- atomic oxygen on Ru(0001) at a preadsorbed hfac coverage of 1.3 nm⁻², 1.59 nm² cell, hfac: hexafluoroacetylacetonate: r2SCAN+rVV10//rev-vdW-DF2 (remark: the same calculation in rev-vdW-DF2 missed its lab check on clean surfaces; the clean surface's cell may differ in width) change in adsorption energy relative to the clean surface (positive = weaker binding) -0.05 eV
- MoF$_5$ adsorbed on silicon-terminated Mo$_3$Si(110) after deposition of 8.9 at./nm² of silicon, lateral cell area: 1.35 nm²: RPBE//rev-vdW-DF2 (remark: the same calculation in rev-vdW-DF2 missed its lab check on clean surfaces; an adsorbed state may be short-lived) change in adsorption energy relative to the clean surface (positive = weaker binding) 0.72 eV
- SiH$_3$Cl adsorbed on the Br-precovered Si-terminated C54-TiSi$_2$(111) surface (8.8 Br/nm²), lateral cell area: 1.36 nm²: r2SCAN+rVV10//rev-vdW-DF2 (remark: the same calculation in rev-vdW-DF2 missed its lab check on clean surfaces; the surface itself rearranges; the layer rearranges into a lower form than its reference; a pose with a barely broken bond is lower; an adsorbed state may be short-lived; the search may have missed a lower arrangement of the layer; may include a further rebuilding of the surface; the layer is metastable) change in adsorption energy relative to the clean surface (positive = weaker binding) -0.02 eV
- Ir(acac)(CO)$_2$ adsorbed on Ir(211) precovered with 2.2 Si per nm², 1.82 nm² cell, acac: acetylacetonate: rev-vdW-DF2 (remark: this method missed its lab check on clean surfaces; it binds differently on the clean surface) change in adsorption energy relative to the clean surface (positive = weaker binding) 0.98 eV
- Mo((CH3)3CN)2(N(CH3)2)2 adsorbed on Mo(321) precovered with 5.4 Si per nm², 1.67 nm² cell: r2SCAN+rVV10//rev-vdW-DF2 (remark: the same calculation in rev-vdW-DF2 missed its lab check on clean surfaces; an adsorbed state may be short-lived; the clean surface was searched harder than the layer) change in adsorption energy relative to the clean surface (positive = weaker binding) 1.96 eV
- HI adsorbed on Si-terminated tetragonal WSi2(112) precovered with 14.5 F per nm², 1.24 nm² cell: RPBE//rev-vdW-DF2 (remark: the same calculation in rev-vdW-DF2 missed its lab check on clean surfaces; the surface itself rearranges; the layer rearranges into a lower form than its reference; an adsorbed state may be short-lived; the layer has a lower arrangement that the search missed; may include a further rebuilding of the surface) change in adsorption energy relative to the clean surface (positive = weaker binding) 0.04 eV
- HCO coadsorbed with acac on Rh(211) (acac preadsorbed at 1.7 nm⁻²), 1.78 nm² cell, acac: acetylacetonate: optB88-vdW//rev-vdW-DF2 (remark: the same calculation in rev-vdW-DF2 missed its lab check on clean surfaces; the clean surface's cell may differ in width) change in adsorption energy relative to the clean surface (positive = weaker binding) -0.14 eV
- SiH2Cl adsorbed on Si-terminated tetragonal MoSi2(112) precovered with 3.6 (Cp) per nm², lateral cell area: 1.65 nm²: r2SCAN+rVV10//rev-vdW-DF2 (remark: the same calculation in rev-vdW-DF2 missed its lab check on clean surfaces; an adsorbed state may be short-lived; the search may have missed a lower arrangement of the layer; the clean surface's cell may differ in width) change in adsorption energy relative to the clean surface (positive = weaker binding) 0.87 eV
- Si$_3$H$_8$* on Co–Si-terminated CoSi(100) with 1.9 preadsorbed Cp groups per nm², lateral cell area: 1.56 nm²: rev-vdW-DF2 (remark: this method missed its lab check on clean surfaces; an adsorbate has partly split; an adsorbed state may be short-lived; it may split as it lands; the clean surface's cell may differ in width) change in adsorption energy relative to the clean surface (positive = weaker binding) 0.35 eV
- SiH$_2$Cl adsorbed on a Ni/Si-terminated NiSi(111) slab already carrying 1.3 iPr-amd per nm², 1.54 nm² cell, iPr-amd: N,N'-diisopropylacetamidinate: r2SCAN+rVV10//rev-vdW-DF2 (remark: the same calculation in rev-vdW-DF2 missed its lab check on clean surfaces; the clean surface's cell may differ in width) change in adsorption energy relative to the clean surface (positive = weaker binding) 0.05 eV
- Si$_3$H$_8$* on Si-terminated NbSi$_2$(10$\bar{1}$2) precovered by N(CH$_3$)$_2$* at 3.9 nm⁻², lateral cell area: 1.53 nm²: optB88-vdW//rev-vdW-DF2 (remark: the same calculation in rev-vdW-DF2 missed its lab check on clean surfaces; an adsorbed state may be short-lived; it may split as it lands; it binds differently on the clean surface) change in adsorption energy relative to the clean surface (positive = weaker binding) 0.52 eV
- Si2H6 adsorbed on Si-terminated IrSi(011) (axes b < a < c) precovered with 8.9 Cl per nm², 1.57 nm² cell: rev-vdW-DF2 (remark: this method missed its lab check on clean surfaces; an adsorbed state may be short-lived; it may split as it lands; it binds differently on the clean surface) change in adsorption energy relative to the clean surface (positive = weaker binding) 0.14 eV
- SiH$_2$Cl$_2$* on Si-terminated TaSi$_2$(10$\bar{1}$2) precovered by CH$_3$O* at 7.9 nm⁻², lateral cell area: 1.53 nm²: optB88-vdW//rev-vdW-DF2 (remark: the same calculation in rev-vdW-DF2 missed its lab check on clean surfaces; the surface itself rearranges; the layer rearranges into a lower form than its reference; an adsorbed state may be short-lived; it may split as it lands; the layer has a lower arrangement that the search missed; the search may have missed a lower arrangement of the layer; may include a further rebuilding of the surface; it binds differently on the clean surface) change in adsorption energy relative to the clean surface (positive = weaker binding) 0.28 eV
- atomic H adsorbed on Al-terminated θ-CuAl2(001) precovered with 2.2 dmap per nm², 1.83 nm² cell, dmap: 1-dimethylamino-2-propoxide: RPBE//rev-vdW-DF2 (remark: the same calculation in rev-vdW-DF2 missed its lab check on clean surfaces; the surface itself rearranges; the clean surface's cell may differ in width) change in adsorption energy relative to the clean surface (positive = weaker binding) -0.16 eV